a-HfO$_2$ (6.7 OH/nm²), surface Hf atom (bonded to 6 O, and to F of the adsorbate; 1.4 Å below the adsorbate-free surface's top heavy atom) beside intact adsorbed hexafluoroacetylacetone (enol), adsorbate coverage of 0.84 per nm² by PBEsol ΔSCF on r2SCAN+rVV10 geometries (remark: its lab check passed, but had no case like this; one small patch, and a learned potential made the glass; its calibration, in a metal, may not carry over; at best metastable, as a reacted form is lower; a bond of the surface opens; less sure for a transition metal in a compound) -> Hf 4f7/2 core-electron binding energy (CEBE) from the adsorbate-free substrate's vacuum level on a scale anchored to one measured line 21.04 eV